hexagonal LaPtPdIn [P-6m2], (11-20) facet, d_slab = 4.6 Å
functional: r2SCAN meta-GGA
surface energy: 1.04 J/m²

tetragonal MgAgSn [I4/mmm], neutral interstitial boron (Bᵢ), simulation box of 30 atoms
functional: HSE06 hybrid DFT
density of states within about 0.4 eV of the Fermi level: 0.314 states/eV per atom

tetragonal SrScPt₂Zn [I-4m2]
functional: r2SCAN meta-GGA
density of states within about 0.2 eV of the Fermi level: 0.489 states/eV per atom

tetragonal Ti₅MoZn₄ [P4/mmm], (110) facet, d_slab = 8.9 Å
functional: r2SCAN meta-GGA
surface energy: 2.06 J/m²

hexagonal LaZrNi₄Ga₂ [P-6m2], iron at the nickel position (Fe_Ni) (10-fold site), x_Fe = 25%
functional: GAM
density of states within about 0.4 eV of the Fermi level: 0.969 states/eV per atom
spin polarisation near the Fermi level: -27.49 %
net spin moment of the cell: 2.498 μB
largest spin moment on one atom: 2.667 μB

BaMnAs2O8 [C2/m]
functional: HSE06 hybrid DFT
remark: not the ground state
magnetic moment: 0.25 μB per atom

β-indium monoselenide [P6₃/mmc], molybdenum at the indium position (Mo_In), sublattice concentration 1/16
functional: PBEsol+DMFT
largest lasting moment of a d shell in the paramagnet: 2.565 μB
largest instantaneous moment of a d shell: 2.937 μB

orthorhombic FePd₅ [Cmmm], (010) facet, d_slab = 11.4 Å
functional: HSE06 hybrid DFT
work function: 4.82 eV